DFT results

tetragonal Y$_{2}$Ga$_{2}$Ge$_{2}$N (I4/mmm) | MS2 (remark: doubtful: it includes the strain energy of another functional's geometry) | energy of formation: -0.58 eV per atom
CrCu3 (I4/mmm) | PET-OMat-S (machine-learned potential) | energy of formation: 0.22 eV per atom
La6Al2O (Fm-3m) | HSE06 (remark: doubtful: it includes the strain energy of another functional's geometry) | energy of formation: -0.76 eV per atom
rhombohedral KIF$_{6}$ (R-3m) | HSE06 (remark: doubtful: it includes the strain energy of another functional's geometry) | energy of formation: -1.87 eV per atom
ZrTaFe2Ir2Ga2 (P-4m2) | r2SCAN | energy of formation: -0.46 eV per atom
tetragonal Pb$_{2}$ZnSe$_{2}$Te (I-4m2) | MS-B86bl (remark: doubtful: it includes the strain energy of another functional's geometry) | energy of formation: -0.29 eV per atom
Pb3Sn2HgS6 (C2/m) | HSE06 | energy of formation: -0.40 eV per atom
cubic TaZrAl$_{4}$ (F-43m) | HSE06 (remark: doubtful: it includes the strain energy of another functional's geometry) | energy of formation: -0.42 eV per atom